## Zr4FePdP2 (space group Pm)
r²SCAN results
density of electronic states g(E) within roughly 0.2 eV on either side of the Fermi level: 0.801 states/eV per atom

## KNi2S2 (space group I4/mmm)
LDA results
density of electronic states g(E) within roughly 0.2 eV on either side of the Fermi level: 1.162 states/eV per atom

## MnCo3Fe2Ni2 (space group P-4m2), on the lattice of MnCo3Pt2Ni2
PBEsol results
density of electronic states g(E) within roughly 0.2 eV on either side of the Fermi level: 1.064 states/eV per atom
spin polarisation near the Fermi level: -55.71 %
highest spin magnetic moment among all atomic sites: 3.291 μ_B
MAE density (easy axis if positive): -0.557 MJ/m³
orbital magnetic moment μ_L of the most magnetic species: 0.009 μ_B

## Co4NiCu3 (space group R-3m), under an applied pressure of 7.5 GPa
r²SCAN results
density of electronic states g(E) within roughly 0.2 eV on either side of the Fermi level: 0.781 states/eV per atom
spin polarisation near the Fermi level: -64.00 %
highest spin magnetic moment among all atomic sites: 1.844 μ_B

## In2AgSb (space group P4/mmm)
MS0 results
density of electronic states g(E) within roughly 0.2 eV on either side of the Fermi level: 0.439 states/eV per atom
mean Fermi speed: 10.03 10⁵ m/s

## ordered Zn0.5Cd0.5As4 (space group P-1)
r2SCAN-L results
density of electronic states g(E) within roughly 0.2 eV on either side of the Fermi level: 0.058 states/eV per atom

## BaMn2PBi (space group I4mm)
LDA results
remark: not the ground state
density of electronic states g(E) within roughly 0.2 eV on either side of the Fermi level: 0.839 states/eV per atom
spin polarisation near the Fermi level: -17.20 %
highest spin magnetic moment among all atomic sites: 1.749 μ_B
E_MAE (easy axis > 0): 0.249 meV per atom
MAE density (easy axis if positive): 1.878 MJ/m³
orbital magnetic moment μ_L of the most magnetic species: 0.062 μ_B

## ordered PuSe0.25S0.75 (space group Pm-3m), +1.6% equibiaxial strain in (001)
PBEsol+SOC results
density of electronic states g(E) within roughly 0.2 eV on either side of the Fermi level: 3.056 states/eV per atom
highest spin magnetic moment among all atomic sites: 4.816 μ_B
highest atom-resolved orbital moment m_L in absolute value: 2.229 μ_B

## MoAu5 (space group P-62m), -1% equibiaxial strain in (0001)
HSE06 results
density of electronic states g(E) within roughly 0.2 eV on either side of the Fermi level: 0.309 states/eV per atom
spin polarisation near the Fermi level: 6.06 %
highest spin magnetic moment among all atomic sites: 1.203 μ_B
strain energy: 3.378 meV per atom
average in-plane normal stress (+ tensile, − compressive): -3.397 GPa

## hafnium disulfide (space group R-3m), in the MoS2 lattice
LDA results
density of electronic states g(E) within roughly 0.2 eV on either side of the Fermi level: 0.257 states/eV per atom
mean Fermi speed: 5.859 10⁵ m/s

## TiPd2Cu4 (space group C2/m), in the TiPd2Au4 lattice
BEEF-vdW results
density of electronic states g(E) within roughly 0.2 eV on either side of the Fermi level: 0.529 states/eV per atom

## Sn4PbSi3 (space group Amm2)
HSE06 results
density of electronic states g(E) within roughly 0.2 eV on either side of the Fermi level: 0.025 states/eV per atom

## ZnRhTe (space group F-43m), +1.2% equibiaxial strain in (110)
PBEsol results
remark: doubtful: the differences between the cells may be largely numerical noise or rounding
density of electronic states g(E) within roughly 0.2 eV on either side of the Fermi level: 0.464 states/eV per atom

## Ta5Cr4 (space group I4/mmm), -2% equibiaxial strain in (110)
PBEsol results
density of electronic states g(E) within roughly 0.2 eV on either side of the Fermi level: 0.820 states/eV per atom
strain energy: 12.19 meV per atom
average in-plane normal stress (+ tensile, − compressive): -6.745 GPa

## Ca3PtCu (space group P21/m)
PBEsol results
density of electronic states g(E) within roughly 0.2 eV on either side of the Fermi level: 0.433 states/eV per atom

## VHf2TaSi4 (space group Pmmm), under an applied pressure of 6 GPa
r²SCAN results
density of electronic states g(E) within roughly 0.2 eV on either side of the Fermi level: 0.433 states/eV per atom

## MnNi7 (space group Cmmm), in the MnPd7 lattice
WC results
density of electronic states g(E) within roughly 0.2 eV on either side of the Fermi level: 1.656 states/eV per atom
spin polarisation near the Fermi level: -76.03 %
highest spin magnetic moment among all atomic sites: 3.702 μ_B

## NbV2C (space group Cmcm)
PBEsol results
density of electronic states g(E) within roughly 0.2 eV on either side of the Fermi level: 0.524 states/eV per atom

## Ce2Pt4ZnAl3 (space group P-4m2), in the Ce2Pt4ZnSn3 lattice
r²SCAN results
density of electronic states g(E) within roughly 0.2 eV on either side of the Fermi level: 1.891 states/eV per atom
spin polarisation near the Fermi level: 61.67 %
highest spin magnetic moment among all atomic sites: 0.849 μ_B

## Ba2Au4CuGe3 (space group P-4m2)
MS2 results
density of electronic states g(E) within roughly 0.2 eV on either side of the Fermi level: 0.407 states/eV per atom

## AgTeS2 (space group Pmn21), -1% biaxial strain in the (010) plane
SCAN+rVV10 results
remark: doubtful: the average over energy may be far from the value at the Fermi level itself, and can even change the other way
density of electronic states g(E) within roughly 0.2 eV on either side of the Fermi level: 0.186 states/eV per atom

## SrLa2Cu3Ag3 (space group P-62m), +1.6% strain along [11-20], no Poisson relaxation
TASK results
density of electronic states g(E) within roughly 0.2 eV on either side of the Fermi level: 0.572 states/eV per atom

## BaAu2Si (space group P63/mmc), in the BaNi2Si lattice
PBEsol results
density of electronic states g(E) within roughly 0.2 eV on either side of the Fermi level: 0.423 states/eV per atom
modulus of rigidity (Hill average): 42.79 GPa
Young's modulus (Voigt–Reuss–Hill average): 118.7 GPa
C11: 246.2 GPa
C12: 153.4 GPa
C13: 154.3 GPa

## Nb2WTa5 (space group Imm2)
BEEF-vdW results
density of electronic states g(E) within roughly 0.2 eV on either side of the Fermi level: 1.218 states/eV per atom